{"compound": "Au2AlBSe4", "space_group": "I-4", "method": "DFT-HSE06", "electron band mass [m₀]": 0.12}
{"compound": "A15 Nb3Si", "space_group": "Pm-3n", "method": "DFT (LDA)", "average DOS within approximately ±0.2 eV of the Fermi level [states/eV per atom]": 1.367}
{"compound": "Na3CrO4", "space_group": "I-42m", "method": "LDA+U", "max. atomic spin moment ms [Bohr magnetons]": 1.027}
{"compound": "Sn2H7N3O2", "space_group": "P-1", "method": "r2SCAN+D3(BJ)", "remark": "doubtful", "lattice parameter a [Å]": 4.716}
{"compound": "FeNi2B", "space_group": "Pnma", "system": "+1.5% biaxial strain in the (001) plane", "method": "DFT-r2SCAN", "net magnetization [μB per atom]": 0.79}
{"compound": "Pt2PbGa2", "space_group": "P6_3/mmc", "method": "DFT-HSE06", "E_f [eV/atom]": -0.58}
{"compound": "Mo2Al3", "space_group": "I4/mmm", "method": "LAK", "volume per atom [A^3/atom]": 15.7}
{"compound": "YNiIn", "space_group": "P6_3/mmc", "method": "DFT-PBEsol", "E_f [eV/atom]": -0.44}
{"compound": "Mn7CuO8", "space_group": "P4/mmm", "method": "DFT-r2SCAN", "remark": "not the ground state", "net magnetization [μB per atom]": 2.14}
{"compound": "CsCl-type CoGa", "system": "+3.6% uniaxial strain along [001]", "method": "SCAN", "remark": "doubtful: the average over energy may be far from the value at the Fermi level itself, and can even change the other way", "average DOS within approximately ±0.2 eV of the Fermi level [states/eV per atom]": 0.519}
{"compound": "Ga2AlAs3", "space_group": "Cm", "method": "DFT-PBEsol", "longitudinal sound speed in the polycrystalline material [km/s]": 5.155, "transverse elastic wave velocity in the polycrystal [km/s]": 2.969, "Debye temperature derived from elastic moduli [K]": 346.2}
{"compound": "Al2BAs3", "space_group": "Imm2", "system": "+2.25% shear strain between [001] and [100]", "method": "DD-r2SCANH", "theoretical smallest direct gap [eV]": 1.812}